First-principles data

[HSE06 (partly with r2SCAN force constants) + T-matrix and Boltzmann transport] 4H-carborundum (P63mc, #186), Fe_C, 4H, C_k site, q=+1, 1 unpaired e⁻, Fe displaced off the lattice site (interstitial adjacent to a vacancy), without carrier scattering, isotropic average (remark: the same calculation in r2SCAN missed its lab check on dopants that give free carriers; the defect's scattering is probably a little low; leaves out scattering by the defect's spin or reorientation; may not be converged in the phonon mesh; from a small supercell, whose images affect the defect strongly): kL (300 K, defect conc. 1e17 cm⁻³) = 467 W/mK, phonon heat conductivity for 1 × 10¹⁸ defects per cubic centimetre at room temperature = 435 W/mK, phonon thermal conductivity at room temperature and a defect density of 1 × 10¹⁹ cm⁻³ = 314 W/mK, 300 K lattice thermal conductivity at a defect density of 1E20 cm-3 = 155 W/mK
[PBEsol (partly with r2SCAN force constants) + T-matrix and Boltzmann transport] ZnInGaO4 (IGZO) (R3m, #160), Sr_In, ordered host, defect charge -1, defect density 1E20/cm³, carrier scattering of phonons omitted, direction-averaged (remark: the same calculation in r2SCAN missed its lab check on dopants that give free carriers; the real, disordered material conducts heat much less well): κ_lat at room temperature with the defects modeled as pure mass disorder = 22.5 W/mK